KAg2AsO4 [I-42m] was studied in DFT-LDA, where its calculated band gap Eg equals 0.00 eV.